Calculated properties

[r2SCAN] C substituting for Si at the coincidence interface of Si-terminated NiSi2(111) with Ti-terminated TiN(111), one solute atom per 0.88 nm², matched at 7:12 surface cells, rotated by 10.9°, TiN strained by -2.8% and -2.8% (remark: this method missed its lab check; an idealized interface, with no sites tried inside the TiN; the conductor would break within itself first): ΔW_sep per solute atom (Rice-Wang), solute on the TiN fracture surface, negative for embrittlement = -0.58 eV, solute-induced change in the work of separation per unit area, with the solute left on the TiN fracture surface = -0.11 J/m^2